DFT results

ScGa2PO7 (Cm) by HSE (remark: doubtful: it includes the strain energy of another functional's geometry) → energy of mixing from Ga3PO7 and Sc3PO7 in the R3m structure -5.833 meV/atom